Computed values

rev-vdW-DF2 predicts that the step CH₃OH* + F* → CH₃O* + HF* on Mo(321) with a preadsorbed F coverage of 10.8 nm⁻² (supercell area of 1.11 nm²) (remark: not checked against measurements) has a ΔE of reaction with adsorbates at infinite separation of -0.14 eV.

r²SCAN+rVV10//rev-vdW-DF2 predicts that SiCl2N(C(CH3)(NCH(CH3)2))(CH(CH3)2) adsorbed on Ni/Si-terminated NiSi(010) (axes b < a < c) (remark: the same calculation in rev-vdW-DF2 missed its lab check) has a formation energy referenced to gas-phase CH₄, NH₃, SiH₄, HCl and H₂ of 2.86 eV.

RPBE ΔSCF on r²SCAN+rVV10 geometries gives a C atom (in C2H3O; bonded to 3 H and C) of reacted acetic acid (split into C2H3O (on Ta), O (on Ta) and H (on Ta)) on bare θ-TaN(0001), ending in Ta (coverage 1.12 per nm²) (remark: not checked against measurements; the surface is metastable, as it has a lower form; other products may be lower) a vacuum-referenced C 1s binding-energy shift (work function of the adsorbate-free surface added) vs. gas-phase AcOH (C bonded to 3 H and C) of -1.78 eV.

optB88-vdW//rev-vdW-DF2 predicts that the bond-breaking step Ir(CH₂CHCH₂)₃* → Ir(CH₂CHCH₂)₂(CH₂CCH₂)* + hydrogen adatom on iridium (111) with a preadsorbed CH₃C density of 5.0 nm⁻² (supercell area of 1.61 nm²) (remark: the same calculation in rev-vdW-DF2 missed its lab check on clean surfaces' barriers; the barrier may be too low, as DFT didn't follow the whole path) has an activation energy from the adsorbed reactant of 0.41 eV and an Ea,rev (from separately adsorbed products) of 2.15 eV.

LDA on r²SCAN+rVV10 geometries gives the TiN/Al₀.₆₇Sc₀.₃₃N/TiN stack in short circuit ((0001)-oriented wurtzite film, Ti-terminated (111) electrodes) (8 cation planes thick, ordered alloy with zigzag chains of the rarer cation, rock-salt TiN strained to fit the film, abrupt single-domain model, with Ta in place of the metal of the electrode's first plane at its top interface) (remark: not checked against measurements; the electrode is strained by up to 5.6%; an electrode reconstructed; such voltages were far off in lab checks, mostly with the wrong sign) a built-in potential Vbi (n-type Schottky barrier at the top electrode minus that at the bottom, at D = 0) of -0.04 V.

TASK gives an O vacancy near the interface of HfO2/SiO2 on Si(001) (model 2) (4.6 Å into the amorphous HfO2 from interface 3, the second interface of SiO2 with HfO2, at a site bonded to 3 Hf) (remark: one site in one model; one charge is only metastable; the glass itself may hold the carrier; a lower structure may be missing; the same calculation in HSE06 missed its lab check) a trap energy ET − EV for the +2/0 transition, referenced to the Si valence band of 1.39 eV.

r²SCAN predicts that a Ga atom (bonded to 4 O; 3.84 Å from the defect) at interstitial H (charge -1; as H on metal; nearest metals Zn at 1.6 Å, Zn at 1.8 Å, Ga at 2.9 Å, Zn at 3.2 Å and Zn at 3.3 Å) in amorphous oxide of Ga and Zn in the atomic ratio 1:1 (remark: not checked against measurements; a learned potential made the glass; usually not the lowest form at this charge; without the cell's charged background, about 0.2 eV higher per unit of positive charge; with the core hole its sign may differ) has a Ga 1s BE shift (initial state only) vs. mean Ga BE of the defect-free film of -0.27 eV and an initial-state chemical shift of the Ga 1s XPS binding energy from the same atom's defect-free value of -0.33 eV.

r²SCAN predicts that polar orthorhombic (Pca21) HfO2 with Sr on 3.12% of the cation sites and Mo on 3.12% of the cation sites (stress-free, one quasi-random Hf30SrMoO64 cell, uniform polarization reversal with the polar and spacer layers swapping roles) (remark: not checked against measurements; another path to the same state is lower) has a transition-state energy for polarization switching, relative to the initial polar state of 45.2 meV per formula unit.

r²SCAN gives magnesium diffusing by the vacancy mechanism in MoN (molybdenum mononitride) in Pnma, orthorhombic (replacing molybdenum, paired with a molybdenum vacancy, with b < c < a) (remark: a structure wasn't relaxed in its final electronic state) a Bader charge on Mg in the most stable configuration of 1.72 e, a magnetic moment of Mg in the lowest-energy state of 0 μ_B, a ΔV_rel (ground state) of -5.0 Å^3 and a closest Mg-N contact in the lowest-energy structure of 2.13 Å.

r²SCAN on HSE06 geometries gives oxygen-site sulfur in rocksalt magnesium monoxide (charge +3, spin 1/2, about C1 symmetry, nucleus: S with 1 O at 1.69 Å and 6 Mg at 2.20 to 2.74 Å, part of the defect and with the most spin) (remark: this charge is never the stable one; the isotropic part lacks core polarization) a ³³S Fermi contact hyperfine coupling of 41.7 MHz and a b(³³S) [A∥ = a + 2b] of 42.4 MHz.

PBEsol ΔSCF on r²SCAN+rVV10 geometries gives an F atom (bonded to C; one of 3 alike) of intact adsorbed CF3COOH on pristine W(110) (coverage = 0.88/nm2) (remark: its lab check passed, but had no case like this) a BE(F 1s) relative to the Fermi edge with single-line experimental calibration of 687.69 eV.

HSE06 on r²SCAN geometries gives a Zn atom (bonded to 4 O; 3.42 Å from the defect) at interstitial H (charge +1; as a hydroxyl; nearest metals Zn at 2.4 Å, Zn at 2.4 Å, Zn at 2.5 Å, In at 2.7 Å and Zn at 2.8 Å) in amorphous indium gallium zinc oxide with an atomic ratio of In:Ga:Zn = 1:1:2 (remark: such values missed their lab check; a learned potential made the glass; includes a lasting rearrangement of the glass) a C_Q(⁶⁷Zn) of -16.3 MHz.